formula & symmetry & theory & bulk modulus B [GPa] \\
\hline
Ni3Pt & P63/mmc & MACE-MPA-0 (machine-learned potential) & 206 \\
CoZr$_3$Ge$_2$ & Pnma & PET-OMat-S (machine-learned potential) & 126 \\
Ca2AuP & Cm & HSE06 & 37 \\
MnGeCl$_4$ & C2/m & rVV10 & 24 \\
MnK$_2$H$_6$ & Fm$\bar{3}$m & r2SCAN & 17 \\
InAgIrMg & F$\bar{4}$3m & PET-OMAD-S (machine-learned potential) & 124 \\
Hf5TiRh4 & P4/mmm & PBEsol & 172 \\
In$_3$ZrHf$_3$ & P6$_3$/m & MACE-MPA-0 (machine-learned potential) & 87 \\
Zr$_4$S$_3$OH$_4$Br$_4$ & R3m & SevenNet-l3i5+D3(BJ) (machine-learned potential) & 48 \\
CdInGaGeN4 & I-4 & MACE-MPA-0+D3(BJ) (machine-learned potential) & 151 \\
GaIn$_4$N$_5$ & Imm2 & PET-OMAD-S+D3(BJ) (machine-learned potential) & 145 \\
Ti4CrGe3 & I4/mcm & r2SCAN & 158 \\
Al$_2$PtSr & R$\bar{3}$m & MACE-MPA-0 (machine-learned potential) & 71 \\
RhNaS$_2$ & P$\bar{3}$m1 & SOGGA & 76 \\
TaVC$_2$ & C2/m & PET-MAD-S 1.6 (machine-learned potential) & 232 \\
VTiC & I$\bar{4}$m2 & MACE-MPA-0 (machine-learned potential) & 168 \\
Ni$_6$VNb & P$\bar{6}$m2 & r2SCAN & 233 \\
Zr$_5$HfP$_2$As$_2$ & Cm & PET-OMat-S (machine-learned potential) & 121 \\
MgFeNi2C & P4/mmm & SevenNet-l3i5 (machine-learned potential) & 149 \\
Ga$_6$Pt$_3$NiLa & P$\bar{6}$m2 & SevenNet-0 (machine-learned potential) & 116 \\
Sc5CoAg4 & P4/mmm & PBEsol & 96 \\
Sr4Mn3ReSi4 & I-42m & PET-OMat-S (machine-learned potential) & 47 \\
RuIrCu & P4/nmm & MACE-MPA-0 (machine-learned potential) & 230 \\
GaZn$_2$AuCa & Fmm2 & r2SCAN & 73 \\